Calculated properties

With DFT (LDA), we obtain for Cs₂SiH₆ (No. 164) (remark: doubtful: it includes the strain energy of another functional's geometry) an E_form of -0.32 eV/atom.
Calculations on MnNi5 (Cmmm) with MACE-MPA-0 (machine-learned potential) yield an E_form of -0.07 eV/atom.
Calculations on ordered Sc₂Te₀.₅Se₀.₅ (No. 63) with DFT-PBEsol yield an E_form of -0.93 eV/atom.
With DFT-HSE06, we obtain for the Sr-Mg-Bi compound Sr₂MgBi₂ (No. 36) an E_form of -0.92 eV/atom.